Computed values

* Ag1 Ba1 La1 S1 Te2 (space group Cmcm, #63), holes: HSE06 + spin-orbit coupling Seebeck coefficient S at T = 600 K and doping concentration 1e+18 cm⁻³ 591 μV/K, Seebeck coefficient S at T = 600 K and doping concentration 1e+19 cm⁻³ 394 μV/K, Seebeck coefficient S at T = 600 K and doping concentration 1e+20 cm⁻³ 204 μV/K, Seebeck coefficient S at T = 600 K and doping concentration 1e+21 cm⁻³ 71 μV/K
* Ca4AsNSe (space group I4mm), holes: HSE06 + spin-orbit coupling Seebeck coefficient S at T = 600 K and doping concentration 1e+18 cm⁻³ 558 μV/K, Seebeck coefficient S at T = 600 K and doping concentration 1e+19 cm⁻³ 363 μV/K, Seebeck coefficient S at T = 600 K and doping concentration 1e+20 cm⁻³ 188 μV/K, Seebeck coefficient S at T = 600 K and doping concentration 1e+21 cm⁻³ 73 μV/K